DFT results

Calculations on tetragonal YCu9Ga2 [I4_1/amd] with r²SCAN yield a ρλ product along the least favorable axis of 13.9 ×10⁻¹⁶ Ω m².